Computed values

[rVV10] monoclinic Sn2Ge2SSe3 (Pm, #6): conduction-band effective mass = 0.33 m0
[GLLB-SC] SnGeBi4Te8, ultrathin sheet: conduction-band effective mass = 0.12 m0
[DFT (PBEsol)] tetragonal AgInS2, (110) biaxial strain, ε = +3% (remark: doubtful: the gap is so narrow that the bands may be inverted): conduction-band effective mass = 0.05 m0
[r2SCAN meta-GGA] trigonal Ge3N4 (P31c, #159), (10-10) in-plane biaxial strain of +2%, no out-of-plane cell relaxation: conduction-band effective mass = 0.23 m0
[TPSS] trigonal Be3CS (P3m1, #156) (remark: doubtful): conduction-band effective mass = 0.36 m0
[DFT (PBEsol)] ordered In0.5Ga0.5S, ultrathin sheet: conduction-band effective mass = 0.21 m0
[DFT (PBEsol)] cubic Ca2HfZrO6 (Fm-3m, #225), pressurized to 3 GPa: conduction-band effective mass = 0.49 m0
[r2SCAN meta-GGA] pyrochlore Bi2Sn2O7 (Fd-3m, #227): conduction-band effective mass = 0.40 m0
[AM05] orthorhombic Al2SnO5 (Cmcm, #63): conduction-band effective mass = 0.39 m0
[GFN1-xTB (tight binding)] SnSi4C5 (P3m1): conduction-band effective mass = 0.59 m0
[DFT (PBE)] paraelectric LiTaO3, pressurized to 12 GPa: conduction-band effective mass = 0.67 m0
[DFT-LDA] Zn4TeSSe2 (P3m1), +2% biaxial strain in the (0001) plane: conduction-band effective mass = 0.11 m0
[DFT-LDA] cubic Y2CdSe4 (Fd-3m, #227), pressurized to 2 GPa: conduction-band effective mass = 0.13 m0
[r2SCAN meta-GGA] kyanite (Al2SiO5): conduction-band effective mass = 0.42 m0
[TPSS] rhombohedral PbAl2HfO6 (R32, #155): conduction-band effective mass = 0.87 m0
[DFT-LDA] rhombohedral Sb3AsSe3 (R3m, #160), +2.4% strain along [1-100], no Poisson relaxation (remark: doubtful): conduction-band effective mass = 1.61 m0
[SCAN] tetragonal Ba2HfPbO6 (P4/mmm, #123): conduction-band effective mass = 0.20 m0
[DFT (PBE)] SnSi2O6 (C2), -2.4% biaxial strain in the (001) plane, other dimensions held: conduction-band effective mass = 0.57 m0
[PBE+D3(BJ)] β-Si3N4 (P63/m), +1% biaxial strain in the (10-10) plane: conduction-band effective mass = 0.50 m0; vs experiment: Si3N4 (amorphous): electron mass 0.5 m_e (film, approximate value)
[mBJ] zeta-Nb2O5, uniaxially strained by -1.5% along [100]: conduction-band effective mass = 1.34 m0; vs experiment: Nb2O5 (α): electron mass 4 m_e (oxygen-deficient, n-type, Seebeck effect)
[r2SCAN meta-GGA] hexagonal Ba2H3NO6 (P-62m, #189), same cell size and shape as Sr2H3NO6: conduction-band effective mass = 3.56 m0
[DFT-LDA] monoclinic YScTa2O8 (C2, #5), [100], [010] shear strain component = +4.5%: conduction-band effective mass = 1.49 m0
[GLLB-SC] LiBiSeTe (Pmn21), +3% uniaxial strain along [001], other dimensions held: conduction-band effective mass = 0.50 m0
[DFT (PBEsol)] rhombohedral BaHgF4 (R-3m, #166): conduction-band effective mass = 0.56 m0